Calculated properties

formula, symmetry, case, functional, remark, result
hcp Ru, P63/mmc, +0.75% biaxial strain in the (0001) plane, r2SCAN, without LO-TO splitting, top optical phonon 262 cm⁻¹
Mo2Se3Te, P3m1, -, PBE+D3(BJ), -, lattice constant a 3.331 Å; lattice constant c 12.96 Å; density 7.417 g/cm³; mean distance to the nearest neighbour 2.562 Å; shortest distance from Se to its first shell of neighbours 2.528 Å; longest distance from Se to its first shell of neighbours 2.540 Å
Al6Co2NiRu3, Cmmm, -, r2SCAN, -, density 7.142 g/cm³; mean distance to the nearest neighbour 2.513 Å; lattice constant a 4.148 Å; lattice constant b 12.45 Å; lattice constant c 5.778 Å; mean distance from the Co site to its 14 nearest neighbours 2.686 Å
B19 WIr, Pmma, +1.12% shear strain between [001] and [010], r2SCAN, -, density of states within about 0.2 eV of the Fermi level 0.593 states/eV per atom; mean Fermi velocity 5.953 10⁵ m/s; energy relative to the unstrained cell 0.961 meV/atom; shear stress 1.837 GPa
S2Se2TiW, P3m1, pressure: 1.5 GPa, GFN1-xTB (tight binding), -, volume 16.9 Å³ per atom
WC-type NNb, -, biaxially strained by +2.25% in the (0001) plane, PBEsol, -, "density of states within about 0.2 eV of the Fermi level 0.137 states/eV per atom; energy relative to the unstrained cell 24.38 meV/atom; mean in-plane stress, positive in tension 15.89 GPa"
Al2PAs, R3m, -, PBE+D4, -, bulk modulus 80 GPa
HfN2Nb, C2/m, -, r2SCAN, -, density of states within about 0.4 eV of the Fermi level 0.317 states/eV per atom; energy relative to the C2/m order 41.87 meV/atom
ordered PbS0.5Se0.5, P4/mmm, -, PBE, -, energy relative to the R-3m structure 11.53 meV/atom
ordered Hf0.25Ti0.75O2, C2/m, biaxially strained by +1% in the (100) plane, PBEsol, -, longest distance from Ti to its first shell of neighbours 2.011 Å; strain normal to the (100) plane -1.288 %
CuO2Zn, R-3m, pressure: 12 GPa, HSEsol, -, largest spin moment on one atom 0.629 μB
MoNbSSe3, P3m1, -, optB86b-vdW, -, density of states at the Fermi level 0.490 states/eV per atom